DFT results

- bare ZrO2(-111) (monoclinic), reaction Ti(NMe2)4 → Ti(NMe2)3* + NMe2* (dissociative adsorption), 1.33 nm² cell: r2SCAN+rVV10 highest occupied level of the slab (before the step, relative to vacuum) -6.88 eV, lowest unoccupied level of the slab (before the step, relative to vacuum) -2.72 eV, change in the cell's outward dipole (at the transition state, from the surface before the step) 0.66 e Å